1. beta-Si3N4 (space group P63/m), Fe_Si defect, charge -2, 4 unpaired electrons, no free-carrier scattering, 1e20 defects/cm³, averaged over directions: PBEsol (partly with r²SCAN force constants) + T-matrix and Boltzmann transport (remark: the same calculation in r2SCAN missed its lab check on dopants that give free carriers; the defect's scattering is probably a little low; leaves out scattering by the defect's spin or reorientation; may not be converged in the phonon mesh; this method makes the pure crystal's conductivity far too high; sensitive to a small gap between the defect's levels) extra thermal resistivity at T = 300 K 11 m K/kW